According to PBEsol, SiO2: α-quartz with 1 Ge and 3 O added, and 1 Si removed, structure 209280 has an energy from the start of -2.26 eV.

According to DFT (PBE), La3Si2 [P4/mbm] has a formation energy of -0.63 eV per atom.

At the band alignment (HSE06, as a correction to r2SCAN) level, ScAlO3(11-20) [R3c] (against: InP) shows a barrier for electrons from InP by HSE06 of 2.83 eV, a barrier for holes from InP by HSE06 of 2.47 eV and a limiting barrier from InP by HSE06 of 2.47 eV.

At the DD-r2SCANH with spin-orbit coupling level, zircon-type ThSiO4 shows an excess of the least direct gap over the band gap by DD-r2SCANH of 0.12 eV.